{"compound": "OH-terminated α-cristobalite SiO2(101) with 4.9 single Si-OH groups per nm²", "system": "band of the skeletal bend at N bonded to two C and Hf (mixed with the Hf-N stretch of N bonded to two C and Hf; the higher in wavenumber of 2 such; one mode per cell) at the reacting site after the step O-H* + Hf(NEtMe)4 → O-Hf(NEtMe)3* + HNEtMe, cell area 1.6 nm²", "method": "r2SCAN+rVV10", "remark": "not checked against measurements; the product may have lower forms", "infrared intensity (per cell, field normal to the surface) [km/mol]": 0.1}
{"compound": "Si(100)-(2×1) surface made up of H–Si–Si–NH2 dimers with all NH2 groups on one side of the row", "system": "band of the Si-N stretch of NH2 bonded to Si (mixed with the motion of the slab's own bonds; 3 modes per cell) at the reacting site before the step N-H* + MoO2Cl2 → N-MoO2Cl* + HCl, cell area 1.2 nm²", "method": "DFT (PBEsol)", "remark": "not checked against measurements; rough, from few k-points", "infrared intensity (per cell, summed over both in-plane directions) [km/mol]": 100}